* amorphous HfO₂ bearing 6.7 fluorine atoms per square nanometer, reaction C4H9S* → C4H8 + S* + H* at a full inhibitor layer of butanethiol (bound by BuSH + F* → C4H9S* + HF; 4.2 per nm²), in-plane cell area 1.19 nm²: transition-state theory on r2SCAN+rVV10 (remark: this method missed its lab check on layers' densities and losses; one patch of a glass that a learned potential made; the slab has a lower form) forward Arrhenius activation energy at 250 °C 2.17 eV, log₁₀(Af/s⁻¹) at 250 °C 13.2, log10 of the forward reaction rate constant in s⁻¹, T = 250 °C -7.7, decadic logarithm of the reverse reaction rate constant, k in s⁻¹, at 250 °C 1.6, activation energy from the local Arrhenius slope for gaseous product desorption at 250 °C 0.40 eV, log10 of the pre-exponential of the product desorption step in s⁻¹ at 250 °C 16.3